DFT results

According to harmonic transition-state theory on RPBE//rev-vdW-DF2, the reaction (CH3)2NNH2* → N(CH3)2* + NH2* on Ru(0001) precovered with 1.3 dmbd per nm² (1.59 nm² cell, dmbd: 2,3-dimethylbutadiene) (remark: any barrier to entering the layer is left out; may be too fast, as any rise to the separated fragments isn't counted) has a log₁₀ of the reaction probability per gas-surface collision at 300 °C, without blocking by the layer of -7.3.

At the harmonic transition-state theory on RPBE//rev-vdW-DF2 level, the reaction MoHCp(CO)3* → MoHCp(CO)2* + CO* on Mo(110) precovered with 11.4 H per nm² (A = 1.75 nm²) (remark: the saddle has no imaginary mode on a rigid slab; DFT didn't follow the whole path; the saddle is mainly another motion than the bond's breaking; may be too fast, as any rise to the separated fragments isn't counted) shows a log₁₀ of the reaction probability per gas-surface collision at 300 °C, without blocking by the layer of 0.0.

At the harmonic transition-state theory on optB88-vdW//rev-vdW-DF2 level, the reaction Rh(acac)(cod)* → Rh(cyclo[CH2CH2CHCHCH2CHCHCH])(acac)* + H* on Rh(211) precovered with 5.6 Al per nm² (1.78 nm² cell, acac: acetylacetonate, cod: 1,5-cyclooctadiene) (remark: the same calculation in rev-vdW-DF2 missed its lab check on clean surfaces' barriers; may be too fast, as any rise to the separated fragments isn't counted) shows a log10 of the reactive uptake coefficient per gas-surface collision at T = 300 °C of 0.0.